B3LYP-D4/C-PCM with 12 explicit outer waters run on [WOF5(OH)]3− in water, pentagonal bipyramidal, doublet finished: av. W–F bond distance = 2.054 Å, ⟨r(W–O_oxo)⟩ = 1.848 Å, mean bond length ⟨W–OH⟩ = 1.982 Å, nHB donated to outer-shell waters = 0.00, number of HOH···solute hydrogen bonds from the outer waters = 11